| formula | symmetry | functional | remark | mixing energy relative to BaCaZnSe3 and BaMgZnSe3 in the Cmcm structure [meV atom⁻¹] |
|---|---|---|---|---|
| Ba2CaMgZn2Se6 | C2/m | LDA | doubtful: the cell and its end members may not have kept one structure | -0.654 |